Computed values

Ta2Si4C5 (R-3m), at 1.5 GPa by DFT (PBEsol) → density of states within about 0.4 eV of the Fermi energy 0.178 states/eV per atom
Nb3WO8 (P2/m), -3% uniaxial strain along [010] by DFT (PBE) → density of states within about 0.4 eV of the Fermi energy 0.399 states/eV per atom, uniaxial stress σ (positive in tension) -9.701 GPa
PdSe (P42/m), +3% biaxial strain in the (001) plane by RPBE (remark: doubtful) → density of states within about 0.4 eV of the Fermi energy 0.270 states/eV per atom
filled skutterudite LaFe4P12, +2.25% biaxial strain in the (001) plane, other dimensions held by rev-vdW-DF2 (remark: doubtful) → density of states within about 0.4 eV of the Fermi energy 0.305 states/eV per atom
pyrite-type PtSb2 (Pa-3) by DFT (PBEsol) → density of states within about 0.4 eV of the Fermi energy 0.176 states/eV per atom
VSnSe4 (P-3m1), spins alternating (10-10) planes by PBE+D3(BJ) → density of states within about 0.4 eV of the Fermi energy 0.576 states/eV per atom, maximum atom-resolved spin moment 1.140 Bohr magnetons, energy relative to the solution obtained from ferromagnetic initial spins 67.42 meV per V atom
fcc Li by DFT (PBEsol) → density of states within about 0.4 eV of the Fermi energy 0.476 states/eV per atom, VRH shear modulus G 5.72 GPa, Young's modulus E in the Hill approximation 15.09 GPa, energy relative to bcc -5.76 meV/atom, Voigt-Reuss-Hill Poisson ratio ν_VRH 0.320; vs expt.: Li (bcc, Im-3m): Poisson's ratio 0.36 (polycrystal, derived from measured elastic moduli); Li (phase not stated): shear modulus 4.2 GPa (83 K, low reliability), Young's modulus 11.47 GPa (83 K)
NbVN2 (Cm) by r2SCAN meta-GGA → density of states within about 0.4 eV of the Fermi energy 0.146 states/eV per atom, energy difference ΔE with respect to the Pmm2 ordered configuration -11.64 meV/atom